DFT results

We ran OFR2 on NiAuAg₂ (space group R3m, No. 160) and found that its theoretical energy gap is 0.00 eV. When Au2ZnGeS4 (space group I-42m) is calculated with rev-vdW-DF2, the theoretical energy gap is 0.00 eV. When CdMg₂S₂Se (space group R3m, No. 160) (at 4 GPa) is calculated with r2SCAN+D4, the theoretical energy gap is 2.30 eV. When In₂Al₅P₃As₄ (space group R3m, No. 160) is calculated with DFT (PBEsol), the theoretical energy gap is 0.75 eV. When HfTiAgCu (space group P4mm, No. 99) is calculated with HISS, the theoretical energy gap is 0.00 eV. We ran HSE06 hybrid DFT on Ba₆Bi₃IBr₂ (space group C2/m, No. 12) (fixed Sr₆Bi₃IBr₂ cell) and found that its theoretical energy gap is 1.00 eV. When Pb3GeSn2 (space group P3m1) is calculated with MVS, the theoretical energy gap is 0.00 eV. We ran HSE06 hybrid DFT on MgSiPAs (space group I2₁2₁2₁, No. 24) and found that its theoretical energy gap is 1.88 eV. When MgMn₃SeTe₃ (space group C2, No. 5) is calculated with HSE06 hybrid DFT, the theoretical energy gap is 2.49 eV. We ran HSE06 hybrid DFT on In₂Ga₂P₂SbAs (space group P2, No. 3) and found that its theoretical energy gap is 0.60 eV. When ZrSi₃C₄ (space group P-4m2, No. 115) (fixed TiSi₃C₄ cell) is calculated with GLLB-SC, the theoretical energy gap is 1.22 eV. We ran SCAN on AuTlBr4 (space group C2/m) (-0.75% biaxial strain in the (010) plane) and found that its theoretical energy gap is 1.06 eV.